Calculated properties

optB88-vdW gives ordered Sn$_{0.5}$Ge$_{0.5}$Te$_{1.25}$Se$_{0.75}$ (space group P1, triclinic) (remark: doubtful: it includes the strain energy of another functional's geometry) an energy of mixing from SnGeSe4 and SnGeTe4 in the P-42c structure of 4.440 meV/atom.